DFT results

NaBaP3O6N3H3 (C2/m) / r²SCAN / electronic permittivity: 2.71 / ionic permittivity: 4.50 / refractive index: 1.65 / birefringence: 0.036 / reflectance below the gap: 0.060 / electronic polarisability: 17.4 Å³ per formula unit
Zn₃BeS₄ (No. 121), T/K = 600 / r²SCAN / frequency below which heat is carried (50%): 49 cm-1 / frequency below which heat is carried (90%): 95 cm-1
CaV₂O₄ (No. 14) / r2SCAN+U / rms displacement along one axis at 0 K (Ca): 0.044 Å / rms displacement along one axis at 0 K (V): 0.037 Å / rms displacement along one axis at 0 K (O): 0.052 Å
Lu2Si2O7 (C2/m) / HSE / electronic permittivity: 2.97 / refractive index: 1.72 / birefringence: 0.055 / reflectance below the gap: 0.071 / electronic polarisability: 13.1 Å³ per formula unit [experimental value: Lu2Si2O7 (C2/m): refractive index = 1.74 (Ce-doped)]
B20 OsSi, electrons as charge carriers / r2SCAN with spin–orbit coupling (remark: The undoped crystal's own electrons and holes change the coefficient by 10 μV/K or more up to 10¹⁸ per cm³ at 300 K, up to 10²⁰ at 600 K and up to 10²¹ at 900 K, and the second set's often at heavier doping and lower temperature too. Those values, of which some even have their sign reversed, hang on the gap, and on giving electrons and holes the same relaxation time. HSE06 gives these bands a gap of 0.77 eV) / Seebeck coefficient at 300 K (doping 1e+18 per cm³): -423 μV/K / Seebeck coefficient at 300 K (doping 1e+19 per cm³): -475 μV/K / Seebeck coefficient at 300 K (doping 1e+20 per cm³): -286 μV/K / Seebeck coefficient at 300 K (doping 1e+21 per cm³): -121 μV/K
Y(BH4)3 (Fm-3c) / r²SCAN / rms displacement along one axis at 298 K (Y): 0.093 Å / rms displacement along one axis at 298 K (B): 0.132 Å / rms displacement along one axis at 298 K (H): 0.195 Å
Sr₃Te₂S (No. 139) / r2SCAN+rVV10 / mean phonon frequency (Sr): 109 cm-1 / mean phonon frequency (Te): 97 cm-1 / mean phonon frequency (S): 157 cm-1
Sr₂ZnBiP (No. 11) / r2SCAN and r2SCAN+rVV10 / static permittivity: 17.3
CoGa(BO₃)₂ (No. 148), T/K = 600 / r2SCAN+U / lattice thermal conductivity (a): 14 W/(m K) / lattice thermal conductivity (b): 14 W/(m K) / lattice thermal conductivity (c): 12 W/(m K)
BaMgAs₂ (No. 42), electrons as charge carriers / HSE06 with spin–orbit coupling / Seebeck coefficient at 600 K (doping 1e+18 per cm³): -27 μV/K / Seebeck coefficient at 600 K (doping 1e+19 per cm³): -125 μV/K / Seebeck coefficient at 600 K (doping 1e+20 per cm³): -81 μV/K
Y₂NiIn₈ (No. 123) / r²SCAN / superconducting temperature at other mu star (0.10): 0.30 K / superconducting temperature at other mu star (0.16): 0.00 K
SiC (No. 156) / r²SCAN / static permittivity: 9.9 [experimental value: SiC (α, 6H, P63mc): static permittivity = 10.2]
K₄ZnAs₂ (No. 166), T/K = 300 / r2SCAN+rVV10 / lattice thermal conductivity within one 100 nm grain (a): 1.2 W/(m K) / lattice thermal conductivity within one 100 nm grain (b): 1.2 W/(m K) / lattice thermal conductivity within one 100 nm grain (c): 0.89 W/(m K)
YIrAl (Pnma) / r²SCAN (remark: without LO-TO splitting) / top optical phonon: 301 cm⁻¹
Ta₃S₅ (No. 1) / r²SCAN / energy of formation: -1.24 eV per atom
CsTlO2 (R-3m) / r²SCAN / strongest infrared line: 223 cm-1 / strongest infrared line's intensity: 1823 km/mol / total infrared intensity: 2380 km/mol / highest polar longitudinal frequency: 407 cm-1